Relaxed structures from a DFT study of the reaction OH* + HCOOH → O2CH* + H2O (surface group's replacement) on hydroxylated rutile SnO2(110), with 4.7 terminal OH and 4.7 bridging OH per nm²

They can include metastable forms and reference structures, such as a clean host or a free molecule. Learned potentials proposed many of the starting structures, and made any amorphous part.

A slab (CH24O109Sn48), relaxed in r2SCAN+rVV10 with the first 90 atoms held:
182
Lattice="11.7086 0 0 4.0184 10.9974 0 0 0 30" pbc="T T F"
H 0.828 0.143 6.003
H 3.453 1.976 6.006
H 6.062 3.806 6
H 8.692 5.643 6.003
H 11.317 7.475 6.007
H 13.927 9.304 6.001
O 2.922 1.295 6.444
O 5.537 3.125 6.444
O 8.164 4.962 6.444
O 10.786 6.794 6.445
O 13.402 8.622 6.445
O 4.319 10.459 6.444
H 6.565 1.755 6.693
H 9.187 3.588 6.692
H 11.807 5.422 6.694
H 2.718 7.256 6.695
H 5.341 9.089 6.694
H 7.963 10.921 6.693
O 7.095 1.01 7.107
O 9.716 2.843 7.107
O 12.337 4.676 7.109
O 3.249 6.51 7.108
O 5.871 8.343 7.108
O 8.492 10.176 7.108
O 9.669 0.12 8.24
O 12.29 1.953 8.241
O 3.202 3.786 8.242
O 5.824 5.619 8.24
O 8.445 7.452 8.241
O 11.066 9.284 8.242
Sn 2.659 1.777 8.392
Sn 5.279 3.61 8.392
Sn 7.901 5.443 8.391
Sn 10.522 7.275 8.392
Sn 13.143 9.109 8.392
Sn 4.056 10.942 8.392
Sn 8.5 1.793 8.464
Sn 11.122 3.626 8.466
Sn 2.034 5.459 8.466
Sn 4.655 7.292 8.465
Sn 7.277 9.125 8.466
Sn 9.898 10.958 8.466
O 4.719 1.633 8.638
O 7.339 3.466 8.635
O 9.961 5.299 8.638
O 12.582 7.132 8.639
O 3.494 8.965 8.635
O 6.116 10.798 8.637
O 7.262 0.776 9.745
O 9.883 2.609 9.745
O 12.504 4.442 9.746
O 3.417 6.274 9.745
O 6.038 8.107 9.745
O 8.659 9.94 9.746
O 11.658 0.071 10.449
O 2.571 1.904 10.45
O 5.192 3.738 10.449
O 7.813 5.571 10.449
O 10.434 7.403 10.45
O 13.055 9.236 10.45
Sn 1.314 0.911 11.747
O 5.114 1.058 11.712
Sn 3.936 2.744 11.747
O 7.735 2.891 11.712
Sn 6.556 4.577 11.747
O 10.356 4.724 11.713
Sn 9.178 6.41 11.747
O 12.977 6.557 11.713
Sn 11.799 8.243 11.747
O 3.89 8.39 11.713
Sn 14.42 10.076 11.748
O 6.511 10.223 11.714
Sn 7.173 0.905 11.802
Sn 9.794 2.737 11.802
Sn 12.415 4.57 11.802
Sn 3.328 6.403 11.802
Sn 5.949 8.236 11.802
Sn 8.57 10.069 11.803
O 9.226 0.759 11.857
O 11.847 2.592 11.857
O 2.76 4.425 11.857
O 5.381 6.258 11.858
O 8.002 8.091 11.858
O 10.623 9.924 11.857
O 2.657 1.782 13.054
O 5.278 3.615 13.054
O 7.899 5.448 13.054
O 10.52 7.281 13.055
O 13.141 9.114 13.055
O 4.054 10.947 13.054
O 7.124 0.974 13.847
O 9.745 2.808 13.846
O 12.369 4.641 13.848
O 5.897 8.308 13.847
O 8.521 10.141 13.848
O 3.277 6.473 13.85
O 9.644 0.164 15.047
O 12.263 1.994 15.047
O 5.797 5.665 15.044
O 8.416 7.496 15.042
O 11.038 9.329 15.05
Sn 11.696 0.018 15.102
Sn 2.607 1.853 15.1
Sn 5.229 3.686 15.1
O 3.176 3.832 15.052
Sn 7.85 5.518 15.101
Sn 10.47 7.35 15.101
Sn 7.242 9.176 15.149
Sn 13.092 9.184 15.097
Sn 5.844 0.014 15.158
O 4.666 1.7 15.186
Sn 8.467 1.846 15.153
O 7.288 3.532 15.188
Sn 11.088 3.678 15.151
O 9.908 5.363 15.188
Sn 13.71 5.514 15.164
O 12.529 7.197 15.186
Sn 4.62 7.344 15.155
O 3.444 9.03 15.19
O 6.064 10.862 15.194
O 7.213 0.852 16.447
O 12.452 4.509 16.448
O 9.835 2.682 16.451
O 3.367 6.363 16.464
O 5.982 8.191 16.45
O 8.595 10.02 16.453
O 13.02 9.296 17.15
O 11.616 0.132 17.166
O 2.521 1.967 17.159
O 5.142 3.818 17.154
O 7.76 5.647 17.158
O 10.377 7.472 17.154
O 5.061 1.124 18.232
O 12.921 6.612 18.232
O 7.687 2.953 18.26
O 10.306 4.783 18.268
O 3.866 8.462 18.319
O 6.453 10.275 18.329
Sn 1.282 0.962 18.44
Sn 3.907 2.792 18.433
Sn 6.525 4.622 18.438
Sn 9.145 6.455 18.443
Sn 11.769 8.285 18.427
Sn 14.378 10.121 18.437
Sn 7.12 0.977 18.504
Sn 9.744 2.807 18.51
Sn 12.367 4.641 18.502
Sn 3.276 6.477 18.531
Sn 5.915 8.293 18.503
Sn 8.532 10.142 18.511
O 2.735 4.46 18.648
O 7.973 8.132 18.64
O 10.61 9.962 18.622
O 9.196 0.799 18.653
O 11.825 2.633 18.66
O 5.358 6.303 18.672
O 2.692 1.735 19.799
O 5.311 3.569 19.791
O 7.927 5.406 19.794
O 10.549 7.248 19.789
O 13.175 9.06 19.786
O 4.038 10.956 19.808
H 3.221 1.002 20.226
H 5.845 2.817 20.199
H 8.456 4.666 20.217
H 11.075 6.51 20.215
H 13.697 8.297 20.199
H 4.5 10.237 20.292
O 6.833 1.446 20.448
O 8.378 10.656 20.449
O 9.49 3.284 20.458
O 12.122 5.132 20.451
O 2.897 6.904 20.462
O 5.489 8.67 20.513
H 6.242 0.782 20.838
H 2.285 6.237 20.811
H 8.97 2.602 20.906
H 11.61 4.452 20.911
H 8.148 9.873 20.983
C 6.188 8.424 21.596
O 7.393 8.311 21.671
H 5.539 8.348 22.486

A slab (CH24O109Sn48), relaxed in r2SCAN+rVV10 with the first 90 atoms held:
182
Lattice="11.7086 0 0 4.0184 10.9974 0 0 0 30" pbc="T T F"
H 0.828 0.143 6.003
H 3.453 1.976 6.006
H 6.062 3.806 6
H 8.692 5.643 6.003
H 11.317 7.475 6.007
H 13.927 9.304 6.001
O 2.922 1.295 6.444
O 5.537 3.125 6.444
O 8.164 4.962 6.444
O 10.786 6.794 6.445
O 13.402 8.622 6.445
O 4.319 10.459 6.444
H 6.565 1.755 6.693
H 9.187 3.588 6.692
H 11.807 5.422 6.694
H 2.718 7.256 6.695
H 5.341 9.089 6.694
H 7.963 10.921 6.693
O 7.095 1.01 7.107
O 9.716 2.843 7.107
O 12.337 4.676 7.109
O 3.249 6.51 7.108
O 5.871 8.343 7.108
O 8.492 10.176 7.108
O 9.669 0.12 8.24
O 12.29 1.953 8.241
O 3.202 3.786 8.242
O 5.824 5.618 8.24
O 8.445 7.452 8.241
O 11.066 9.284 8.242
Sn 2.659 1.777 8.392
Sn 5.279 3.61 8.392
Sn 7.901 5.443 8.391
Sn 10.522 7.275 8.392
Sn 13.143 9.109 8.392
Sn 4.056 10.942 8.392
Sn 8.5 1.793 8.464
Sn 11.122 3.626 8.466
Sn 2.034 5.459 8.466
Sn 4.655 7.292 8.465
Sn 7.277 9.125 8.466
Sn 9.898 10.958 8.466
O 4.719 1.633 8.638
O 7.339 3.466 8.635
O 9.961 5.299 8.638
O 12.582 7.132 8.638
O 3.494 8.965 8.635
O 6.116 10.798 8.637
O 7.262 0.776 9.745
O 9.883 2.609 9.745
O 12.504 4.442 9.746
O 3.417 6.274 9.746
O 6.038 8.107 9.745
O 8.659 9.94 9.746
O 11.658 0.071 10.449
O 2.571 1.904 10.45
O 5.192 3.738 10.449
O 7.813 5.57 10.449
O 10.434 7.403 10.45
O 13.056 9.236 10.45
Sn 1.314 0.911 11.747
O 5.114 1.058 11.712
Sn 3.936 2.744 11.747
O 7.735 2.891 11.712
Sn 6.556 4.577 11.747
O 10.356 4.724 11.713
Sn 9.178 6.41 11.747
O 12.977 6.557 11.713
Sn 11.799 8.243 11.747
O 3.89 8.39 11.713
Sn 14.42 10.076 11.748
O 6.511 10.223 11.714
Sn 7.173 0.904 11.802
Sn 9.794 2.737 11.802
Sn 12.415 4.57 11.802
Sn 3.328 6.403 11.802
Sn 5.949 8.236 11.802
Sn 8.57 10.069 11.802
O 9.226 0.759 11.857
O 11.847 2.592 11.857
O 2.76 4.425 11.858
O 5.381 6.258 11.858
O 8.002 8.091 11.858
O 10.623 9.924 11.857
O 2.657 1.782 13.054
O 5.278 3.615 13.054
O 7.899 5.448 13.054
O 10.52 7.28 13.054
O 13.141 9.114 13.054
O 4.054 10.947 13.054
O 7.123 0.971 13.846
O 9.746 2.806 13.845
O 12.371 4.641 13.846
O 5.901 8.302 13.848
O 8.525 10.135 13.848
O 3.282 6.468 13.85
O 9.643 0.162 15.05
O 12.265 1.995 15.048
O 8.418 7.496 15.049
Sn 11.698 0.016 15.102
Sn 2.607 1.85 15.102
Sn 5.231 3.681 15.099
Sn 11.09 3.677 15.149
O 3.176 3.831 15.061
Sn 7.852 5.515 15.098
O 5.797 5.662 15.052
Sn 10.473 7.349 15.099
Sn 7.242 9.175 15.149
Sn 13.096 9.182 15.101
O 11.04 9.329 15.059
Sn 5.843 0.012 15.156
O 4.665 1.696 15.181
Sn 8.467 1.843 15.153
O 7.289 3.53 15.183
O 9.91 5.363 15.183
Sn 13.711 5.515 15.161
O 12.531 7.198 15.181
Sn 4.623 7.342 15.156
O 3.446 9.027 15.185
O 6.066 10.86 15.185
O 7.203 0.855 16.446
O 9.833 2.682 16.445
O 12.452 4.519 16.444
O 3.356 6.382 16.466
O 5.975 8.203 16.456
O 8.586 10.027 16.457
O 11.631 0.11 17.155
O 2.53 1.937 17.164
O 5.15 3.789 17.151
O 7.767 5.639 17.151
O 10.395 7.466 17.152
O 13.044 9.282 17.161
O 5.058 1.109 18.266
O 7.691 2.95 18.261
O 10.31 4.777 18.26
O 12.931 6.612 18.255
Sn 3.905 2.784 18.432
Sn 6.531 4.613 18.429
Sn 9.157 6.444 18.428
Sn 11.777 8.284 18.433
O 3.888 8.463 18.423
O 6.448 10.252 18.4
Sn 1.275 0.952 18.453
Sn 7.12 0.976 18.504
Sn 9.753 2.796 18.504
Sn 12.369 4.639 18.499
Sn 3.282 6.466 18.534
Sn 5.927 8.269 18.513
Sn 8.533 10.13 18.515
Sn 14.39 10.131 18.453
O 9.182 0.797 18.624
O 11.831 2.642 18.626
O 2.736 4.452 18.637
O 5.356 6.278 18.603
O 7.996 8.123 18.628
O 10.611 9.957 18.63
O 11.675 0.049 19.768
O 2.687 1.745 19.806
O 5.311 3.569 19.788
O 7.936 5.401 19.785
O 10.553 7.238 19.791
O 13.169 9.069 19.8
H 3.208 1.018 20.238
H 5.841 2.823 20.203
H 8.464 4.657 20.201
H 11.083 6.496 20.208
H 13.692 8.332 20.232
O 6.855 1.448 20.452
O 9.503 3.28 20.452
O 12.115 5.118 20.451
O 2.96 6.868 20.477
H 4.292 10.428 20.536
O 8.372 10.617 20.473
O 6.028 8.183 20.588
H 2.368 6.195 20.848
H 6.297 0.773 20.868
H 8.991 2.595 20.904
H 11.592 4.434 20.894
H 8.017 9.881 20.987
C 5.27 8.522 21.569
O 4.513 9.489 21.639
H 5.372 7.865 22.445

A slab (CH24O109Sn48), relaxed in r2SCAN+rVV10 with the first 90 atoms held:
182
Lattice="11.7086 0 0 4.0184 10.9974 0 0 0 30" pbc="T T F"
H 0.828 0.143 6.003
H 3.453 1.976 6.006
H 6.062 3.806 6
H 8.692 5.643 6.003
H 11.317 7.475 6.007
H 13.927 9.304 6.001
O 2.922 1.295 6.444
O 5.537 3.125 6.444
O 8.164 4.962 6.444
O 10.786 6.794 6.445
O 13.402 8.622 6.445
O 4.319 10.459 6.444
H 6.565 1.755 6.693
H 9.187 3.588 6.692
H 11.807 5.422 6.694
H 2.718 7.256 6.695
H 5.341 9.089 6.694
H 7.963 10.921 6.693
O 7.095 1.01 7.107
O 9.716 2.843 7.107
O 12.337 4.676 7.109
O 3.249 6.51 7.108
O 5.871 8.343 7.108
O 8.492 10.176 7.108
O 9.669 0.12 8.24
O 12.29 1.953 8.241
O 3.202 3.786 8.242
O 5.824 5.619 8.24
O 8.445 7.452 8.241
O 11.066 9.284 8.242
Sn 2.659 1.777 8.392
Sn 5.279 3.61 8.392
Sn 7.901 5.443 8.391
Sn 10.522 7.275 8.392
Sn 13.143 9.109 8.392
Sn 4.056 10.942 8.392
Sn 8.5 1.793 8.464
Sn 11.122 3.626 8.466
Sn 2.034 5.459 8.466
Sn 4.655 7.292 8.465
Sn 7.277 9.125 8.466
Sn 9.898 10.958 8.466
O 4.719 1.633 8.638
O 7.339 3.466 8.635
O 9.961 5.299 8.638
O 12.582 7.132 8.639
O 3.494 8.965 8.635
O 6.116 10.798 8.637
O 7.262 0.776 9.745
O 9.883 2.609 9.745
O 12.504 4.442 9.746
O 3.417 6.274 9.745
O 6.038 8.107 9.745
O 8.659 9.94 9.746
O 11.658 0.071 10.449
O 2.571 1.904 10.45
O 5.192 3.738 10.449
O 7.813 5.571 10.449
O 10.434 7.403 10.45
O 13.055 9.236 10.45
Sn 1.314 0.911 11.747
O 5.114 1.058 11.712
Sn 3.936 2.744 11.747
O 7.735 2.891 11.712
Sn 6.556 4.577 11.747
O 10.356 4.724 11.713
Sn 9.178 6.41 11.747
O 12.977 6.557 11.713
Sn 11.799 8.243 11.747
O 3.89 8.39 11.713
Sn 14.42 10.076 11.748
O 6.511 10.223 11.714
Sn 7.173 0.905 11.802
Sn 9.794 2.737 11.802
Sn 12.415 4.57 11.802
Sn 3.328 6.403 11.802
Sn 5.949 8.236 11.802
Sn 8.57 10.069 11.803
O 9.226 0.759 11.857
O 11.847 2.592 11.857
O 2.76 4.425 11.857
O 5.381 6.258 11.858
O 8.002 8.091 11.858
O 10.623 9.924 11.857
O 2.657 1.782 13.054
O 5.278 3.615 13.054
O 7.899 5.448 13.054
O 10.52 7.281 13.055
O 13.141 9.114 13.055
O 4.054 10.947 13.054
O 7.123 0.976 13.848
O 9.743 2.809 13.848
O 12.366 4.641 13.848
O 3.276 6.473 13.848
O 5.898 8.309 13.846
O 8.522 10.142 13.848
O 9.643 0.165 15.046
O 12.262 1.996 15.047
O 3.175 3.832 15.047
O 5.796 5.664 15.043
O 8.417 7.497 15.042
O 11.039 9.33 15.048
Sn 11.694 0.019 15.103
Sn 2.607 1.853 15.1
Sn 5.228 3.685 15.099
Sn 7.849 5.519 15.1
Sn 4.619 7.343 15.148
Sn 10.47 7.352 15.1
Sn 7.243 9.179 15.149
Sn 13.092 9.185 15.101
Sn 5.844 0.014 15.159
O 4.666 1.699 15.187
Sn 8.466 1.846 15.156
O 7.287 3.533 15.191
Sn 11.086 3.678 15.153
O 9.907 5.365 15.191
Sn 13.707 5.513 15.16
O 12.529 7.198 15.187
O 3.444 9.03 15.192
O 6.063 10.863 15.192
O 12.452 4.513 16.45
O 5.986 8.181 16.445
O 7.211 0.85 16.453
O 9.833 2.682 16.452
O 3.366 6.362 16.458
O 8.6 10.017 16.455
O 11.61 0.137 17.165
O 2.523 1.972 17.155
O 5.141 3.814 17.154
O 7.757 5.653 17.157
O 10.379 7.481 17.155
O 13.014 9.305 17.158
O 12.92 6.617 18.242
O 5.062 1.122 18.254
O 7.686 2.953 18.258
O 10.304 4.785 18.26
O 3.858 8.46 18.311
O 6.452 10.275 18.288
Sn 1.283 0.963 18.437
Sn 3.903 2.795 18.435
Sn 6.526 4.622 18.432
Sn 9.148 6.457 18.436
Sn 11.766 8.291 18.436
Sn 14.383 10.124 18.446
Sn 7.121 0.977 18.511
Sn 9.745 2.807 18.511
Sn 12.364 4.643 18.506
Sn 3.271 6.476 18.519
Sn 5.908 8.294 18.49
Sn 8.52 10.144 18.514
O 2.732 4.465 18.649
O 9.197 0.8 18.659
O 11.822 2.635 18.655
O 5.355 6.298 18.665
O 7.979 8.132 18.67
O 10.597 9.966 18.654
O 2.687 1.747 19.791
O 5.309 3.579 19.791
O 7.926 5.412 19.794
O 10.549 7.243 19.793
O 13.172 9.069 19.794
O 4.058 10.953 19.805
H 3.223 1.009 20.212
H 5.84 2.833 20.207
H 8.455 4.667 20.212
H 11.081 6.5 20.21
H 13.699 8.316 20.212
H 4.552 10.272 20.318
O 6.859 1.471 20.453
O 9.486 3.302 20.454
O 12.112 5.139 20.451
O 2.957 6.939 20.451
O 5.704 8.779 20.479
O 8.296 10.665 20.456
H 6.329 0.797 20.902
H 8.977 2.619 20.913
H 11.602 4.46 20.913
H 2.405 6.265 20.874
H 7.807 9.997 20.953
H 5.772 6.883 21.268
C 5.626 7.945 21.525
O 5.438 8.34 22.641
